We ran r²SCAN+rVV10, averaged at 300 K on PbAs2O6 in P-31m, no. 162 and found that its direction-averaged hole mass is 0.64 m₀.
When Ba2InNbO6 in Fm-3m, no. 225 is calculated with r²SCAN, averaged at 300 K, over all directions, the direction-averaged hole mass is 2.14 m₀.